| Crystal | Space group | Functional | Result |
|---|---|---|---|
| MgCl2·12H2O | P21/c | r2SCAN+rVV10 | formation energy from the elements -1.2 eV atom⁻¹ |
| La4Ir2Zn | Cm | r²SCAN | calculated band gap with SOC 0.00 eV |